Calculated properties

| Crystal | Symmetry | Case | Method | Remark | Defect pairing energy (negative when pairing is favourable) [eV] |
|---|---|---|---|---|---|
| Ge6Si9Sb | P1 | two dopants in close proximity | HSE | doubtful: it includes the strain energy of another functional's geometry | 0.347 |
| Au4Ca4ZrBa7 | Imm2 | dopants far apart | r²SCAN+SOC | doubtful: it includes the strain energy of another functional's geometry | -0.086 |
| Ga5CdIn2Se6S2 | R3m | two dopants in close proximity | vdW-DF-cx | doubtful: it includes the strain energy of another functional's geometry | -0.253 |
| BiV5Zr6C2 | Cm | two dopants in close proximity | r²SCAN | doubtful: the reference from which the result counts may be unsound | 0.021 |
| B24C5As | Cm | pair in the middle configuration | r²SCAN | doubtful: the reference from which the result counts may be unsound | 0.340 |
| Cu4Ag4PO5 | C2 | dopants far apart | HSE | doubtful: it includes the strain energy of another functional's geometry | -5.176 |
| Ga9Ag3Au10In2La6 | C2 | pair in the middle configuration | GGA-PBEsol | doubtful | 0.185 |
| GaAl9Mn3 | Cm | two dopants in close proximity | r²SCAN+rVV10 | doubtful: it includes the strain energy of another functional's geometry | -0.049 |
| Zn10S2TeSe7 | P1 | close pair | MACE-MPA-0 (machine-learned potential) | doubtful: the cell, or its vacuum, may be too small for this result | -0.018 |
| Zn4Cd2Be6Te11Br | P3m1 | dopants far apart | r²SCAN0 | doubtful: it includes the strain energy of another functional's geometry | -2.184 |
| Cd2Al10Ag3Au9Sr6 | P2 | dopants far apart | HSE | doubtful: it includes the strain energy of another functional's geometry | 0.022 |
| Cd4Sr6GeP7 | Cm | dopants far apart | HSE | doubtful: it includes the strain energy of another functional's geometry | 0.651 |